crystal	space group	system	functional	remark	log10 of the vacancies per host atom needed to trap half of the B (100 °C)	log10 of the vacancies per host atom needed to trap half of the B (400 °C)	log10 of the vacancies per host atom needed to trap half of the B (800 °C)
dinickel silicide	Pnma	V_Si–B complex	r²SCAN	not checked against measurements	-40.9	-23.0	-14.7
Fe	Im-3m	B trapped at a vacancy, ferromagnetic	RPBE	not checked against measurements	-29.5	-16.8	-11.0